formula  system  method  remark  E_ad of H with μ_H = ½ E(H2) (gas-phase molecule, E_ad < 0 exothermic) [eV]
adsorbed H atom on the W(110) surface  H at 1.8 at./nm², strongest binding site  BEEF-vdW on rescaled rev-vdW-DF2 geometries  the same calculation in rev-vdW-DF2 missed its lab check on pure metals  -0.60